Crystal & Space group & Theory & Result \\
\hline
Sc4TiN4 (scandium titanium nitride) & No. 87 & r²SCAN & maximum phonon frequency 613 cm^-1; first moment of the normalized phonon density of states 361 cm^-1; Debye temperature θD from the average phonon frequency 693 K; largest phonon DOS gap 11 cm^-1; zero-point energy 67.2 meV/atom; cv at 298 K 0.610 kJ/(kg K) \\
BiTiNbO6 & P1 & r²SCAN & electronic contribution to the dielectric constant 5.48; ionic part of the relative permittivity 32.1; refractive index n 2.34; birefringence 0.114; reflectance R (hν < Eg) 0.161; αe 17.3 Å³ per formula unit \\